Calculated properties

DFT-r2SCAN predicts that Zr2RuGa8 in P4/mmm has a plasma energy of 5.27 eV, a root mean square (RMS) electron velocity on the Fermi surface of 6.93 ×10⁵ m/s, a resistivity–mean free path product (ρλ) of 13.3 ×10⁻¹⁶ Ω m², a minimum plasma frequency of 4.42 eV, a ħω_p (max) of 5.65 eV and an electrical resistivity times electron mean free path (ρ·λ) for transport along the best axis of 11.9 ×10⁻¹⁶ Ω m². DFT-r2SCAN gives SnFe8Nb3 in P3m1 a plasma energy of 2.11 eV, a root mean square (RMS) electron velocity on the Fermi surface of 1.67 ×10⁵ m/s, a resistivity–mean free path product (ρλ) of 19.9 ×10⁻¹⁶ Ω m², a minimum plasma frequency of 2.10 eV, a ħω_p (max) of 2.13 eV and an electrical resistivity times electron mean free path (ρ·λ) for transport along the best axis of 19.9 ×10⁻¹⁶ Ω m². DFT-r2SCAN gives SnGa2La in P4/mmm a plasma energy of 6.57 eV, a root mean square (RMS) electron velocity on the Fermi surface of 8.44 ×10⁵ m/s, a resistivity–mean free path product (ρλ) of 10.4 ×10⁻¹⁶ Ω m², a minimum plasma frequency of 6.46 eV, a ħω_p (max) of 6.78 eV and an electrical resistivity times electron mean free path (ρ·λ) for transport along the best axis of 9.72 ×10⁻¹⁶ Ω m². DFT-r2SCAN predicts that Sn4Na9 in P63/mmc has a plasma energy of 2.75 eV, a root mean square (RMS) electron velocity on the Fermi surface of 5.18 ×10⁵ m/s, a resistivity–mean free path product (ρλ) of 34.9 ×10⁻¹⁶ Ω m², a minimum plasma frequency of 1.46 eV, a ħω_p (max) of 3.21 eV and an electrical resistivity times electron mean free path (ρ·λ) for transport along the best axis of 26.1 ×10⁻¹⁶ Ω m². DFT-r2SCAN predicts that AlGaAgZr in Pmmm has a plasma energy of 4.83 eV, a root mean square (RMS) electron velocity on the Fermi surface of 6.86 ×10⁵ m/s, a resistivity–mean free path product (ρλ) of 15.6 ×10⁻¹⁶ Ω m², a minimum plasma frequency of 4.26 eV, a ħω_p (max) of 5.59 eV and an electrical resistivity times electron mean free path (ρ·λ) for transport along the best axis of 11.2 ×10⁻¹⁶ Ω m². DFT-r2SCAN gives AlGaCu2La in P4/nmm a plasma energy of 4.76 eV, a root mean square (RMS) electron velocity on the Fermi surface of 4.88 ×10⁵ m/s, a resistivity–mean free path product (ρλ) of 11.5 ×10⁻¹⁶ Ω m², a minimum plasma frequency of 3.93 eV, a ħω_p (max) of 5.13 eV and an electrical resistivity times electron mean free path (ρ·λ) for transport along the best axis of 10.1 ×10⁻¹⁶ Ω m². DFT-r2SCAN gives Sn2Mg8Si in C2/m a plasma energy of 4.84 eV, a root mean square (RMS) electron velocity on the Fermi surface of 8.63 ×10⁵ m/s, a resistivity–mean free path product (ρλ) of 18.8 ×10⁻¹⁶ Ω m², a minimum plasma frequency of 3.51 eV, a ħω_p (max) of 6.28 eV and an electrical resistivity times electron mean free path (ρ·λ) for transport along the best axis of 12.0 ×10⁻¹⁶ Ω m². DFT-r2SCAN gives Ga2Ni3V in P4/mmm a plasma energy of 4.05 eV, a root mean square (RMS) electron velocity on the Fermi surface of 3.59 ×10⁵ m/s, a resistivity–mean free path product (ρλ) of 11.8 ×10⁻¹⁶ Ω m², a minimum plasma frequency of 3.49 eV, a ħω_p (max) of 4.31 eV and an electrical resistivity times electron mean free path (ρ·λ) for transport along the best axis of 10.1 ×10⁻¹⁶ Ω m². r2SCAN+rVV10 predicts that Bi3Au5Ba2 in Ibam has a plasma energy of 2.50 eV, a root mean square (RMS) electron velocity on the Fermi surface of 4.69 ×10⁵ m/s, a resistivity–mean free path product (ρλ) of 39.8 ×10⁻¹⁶ Ω m², a minimum plasma frequency of 1.68 eV, a ħω_p (max) of 2.89 eV and an electrical resistivity times electron mean free path (ρ·λ) for transport along the best axis of 29.2 ×10⁻¹⁶ Ω m². DFT-r2SCAN gives PtPd8Fe2 in C2/m a plasma energy of 4.36 eV, a root mean square (RMS) electron velocity on the Fermi surface of 4.20 ×10⁵ m/s, a resistivity–mean free path product (ρλ) of 14.3 ×10⁻¹⁶ Ω m², a minimum plasma frequency of 3.93 eV, a ħω_p (max) of 4.74 eV and an electrical resistivity times electron mean free path (ρ·λ) for transport along the best axis of 12.8 ×10⁻¹⁶ Ω m². r2SCAN+rVV10 predicts that TiCu3Te4 in P-43m has a plasma energy of 2.41 eV, a root mean square (RMS) electron velocity on the Fermi surface of 2.54 ×10⁵ m/s and a resistivity–mean free path product (ρλ) of 22.6 ×10⁻¹⁶ Ω m². DFT-r2SCAN gives GaZn2Sc2 in C2/m a plasma energy of 3.00 eV, a root mean square (RMS) electron velocity on the Fermi surface of 2.90 ×10⁵ m/s, a resistivity–mean free path product (ρλ) of 17.2 ×10⁻¹⁶ Ω m², a minimum plasma frequency of 2.82 eV, a ħω_p (max) of 3.18 eV and an electrical resistivity times electron mean free path (ρ·λ) for transport along the best axis of 16.1 ×10⁻¹⁶ Ω m².